First-principles data

(110) CaHfNi₂ surface in P4/mmm, 6.8 Å film
functional: DFT-r2SCAN
average nearest-neighbor distance: 2.654 angstrom
slab thickness between the outermost nuclei: 5.349 angstrom
shortest nearest-neighbor distance: 2.481 angstrom

(110) L21 ErCu₂In surface, 4.6 Å film
functional: DFT-PBEsol
average nearest-neighbor distance: 2.684 angstrom
slab thickness between the outermost nuclei: 3.060 angstrom
shortest nearest-neighbor distance: 2.637 angstrom